Computed values

Si<sub>2</sub>CN<sub>4</sub> (space group Aea2), Pt incorporated on the C sublattice, each chemical potential set to the energy per atom of the pure element by r2SCAN with HSE06 band edges (remark: not converged with the cell's size; not checked against measurements) -> formation energy with Fermi level in mid gap 4.68 eV, most stable charge with Fermi level in mid gap 0.00 e
MgZnO2 (space group Pmc21), Cr on Zn's site, an ordered alloy, with the pure elements as reservoirs by r2SCAN with HSE06 band edges (remark: an unsure finite-size correction; not checked against measurements) -> formation energy with Fermi level in mid gap -0.85 eV, most stable charge with Fermi level in mid gap 2 e
α-Ga<sub>2</sub>O<sub>3</sub>, Cd incorporated on the Ga sublattice, each chemical potential set to the energy per atom of the pure element by rev-vdW-DF2 with HSE06 band edges (remark: not checked against measurements) -> formation energy with Fermi level in mid gap 3.75 eV, most stable charge with Fermi level in mid gap -1 e
ZrSiO<sub>4</sub> (space group I4<sub>1</sub>/amd), Hf incorporated on the Si sublattice, each chemical potential set to the energy per atom of the pure element by rev-vdW-DF2 with HSE06 band edges (remark: not converged with the cell's size; not checked against measurements) -> formation energy with Fermi level in mid gap 0.98 eV, most stable charge with Fermi level in mid gap 0.00 e
Ga<sub>7</sub>AlAs<sub>8</sub> (space group F-43m), C incorporated on the Ga sublattice, chemically ordered alloy, 4a site, 4 As neighbors, mean bond length 2.46 Å, elemental reservoirs by rev-vdW-DF2 with HSE06 band edges (remark: not checked against measurements) -> formation energy with Fermi level in mid gap 4.22 eV, most stable charge with Fermi level in mid gap 1 e
galena (PbS) (space group Fm-3m), Ga incorporated on the Pb sublattice, each chemical potential set to the energy per atom of the pure element by HSE06 hybrid DFT (remark: not checked against measurements) -> formation energy with Fermi level in mid gap 0.16 eV, most stable charge with Fermi level in mid gap 1 e, formation energy with Fermi level at valence band top (charge +1) -0.24 eV, formation energy with Fermi level at valence band top (charge -1) 1.19 eV